{"formula": "bixbyite Y₂O₃", "case": "O vacancy, charge -1, spin 1/2, about C1 symmetry, nucleus: Y with 5 O at 2.23 to 2.33 Å, 3.55 Å from the atom with the most spin", "xc": "HSE06", "remark": "hardly checked against measurements for such a metal; the orbital term is left out, and may be large; the isotropic part lacks core polarization", "isotropic HFCC of ⁸⁹Y [MHz]": 15.6, "⁸⁹Y uniaxial hyperfine constant (A∥ − a_iso)/2 [MHz]": 1.75}